{"formula": "gaseous SbO2Cl", "case": "name: chlorodioxoantimony", "xc": "r²SCAN-D4//ωB97X-D3(BJ)", "remark": "not checked against measurements", "vertical ionization energy [eV]": 11.17, "adiabatic ionization energy [eV]": 10.83, "vertical first electron affinity [eV]": 2.02, "EA_ad [eV]": 3.51, "anion VDE [eV]": 4.11}
{"formula": "gaseous AsH2(NEtMe)", "case": "name: (ethylmethylamino)arsine", "xc": "r²SCAN-D4//ωB97X-D3(BJ)", "remark": "not checked against measurements", "vertical ionization energy [eV]": 8.09}
{"formula": "gaseous BCl2(NHMe)", "case": "name: dichloro(methylamino)borane", "xc": "B2GP-PLYP-D3(BJ)//ωB97X-D3(BJ)", "vertical ionization energy [eV]": 10.16}
{"formula": "gaseous SiCl2(NH2)", "case": "name: amidodichlorosilicon", "xc": "CCSD(T)//ωB97X-D3(BJ)", "remark": "not checked against measurements", "vertical ionization energy [eV]": 8.21, "adiabatic ionization energy [eV]": 6.97, "vertical first electron affinity [eV]": 1.18, "EA_ad [eV]": 2.25, "anion VDE [eV]": 3.31}
{"formula": "gaseous Si(vinyl)Cl3", "case": "name: trichloro(vinyl)silane", "xc": "CCSD(T)//ωB97X-D3(BJ)", "remark": "not checked against measurements", "vertical ionization energy [eV]": 11.01, "adiabatic ionization energy [eV]": 10.32, "EA_ad [eV]": 0.28, "anion VDE [eV]": 2.45}
{"formula": "gaseous MgCp(NHMe)", "case": "name: (cyclopentadienyl)(methylamido)magnesium", "xc": "ωB97M-V//ωB97X-D3(BJ)", "remark": "not checked against measurements", "vertical ionization energy [eV]": 7.59, "adiabatic ionization energy [eV]": 7.32}
{"formula": "gaseous Ni(CO)3(PF3)", "case": "name: tricarbonyl(trifluorophosphine)nickel", "xc": "ωB97M-V//ωB97X-D3(BJ)", "remark": "not checked against measurements; the double hybrid and the other functionals disagree", "vertical ionization energy [eV]": 8.64, "adiabatic ionization energy [eV]": 7.92}
{"formula": "gaseous SO", "case": "name: sulfur monoxide", "xc": "PBE0-D3(BJ)//ωB97X-D3(BJ)", "remark": "not checked against measurements", "vertical ionization energy [eV]": 10.66, "adiabatic ionization energy [eV]": 10.53, "vertical first electron affinity [eV]": 0.89, "anion VDE [eV]": 1.22}